Computed values

- aqueous cleavage of the Si-P bond of Si(OH)3-PH2 (a cluster model of phosphorus-doped silicon) by F⁻, 3 further explicit waters, etchant at 1 mol/L, associative path: LC-ωPBE-D3(BJ)/SMD//B3LYP-D4 (remark: this method missed its lab check) overall free-energy barrier ΔG‡ (25 °C, largest climb from the reactants or any earlier minimum) 48.2 kJ mol⁻¹, log10 of the pseudo-first-order Eyring rate constant per bond in s⁻¹ at 25 °C and 1 mol/L etchant 4.3